According to r2SCAN-L, Zr substituting for Ta in Ta3Ru [Pm-3n] (1 in 24) (remark: doubtful: it includes the strain energy of another functional's geometry) has a substitution energy of 0.40 eV. At the DFT (PBEsol) level, Rh substituting for In in Ti3InN [Pm-3m] (1 in 8) (remark: doubtful) shows a substitution energy of -0.91 eV.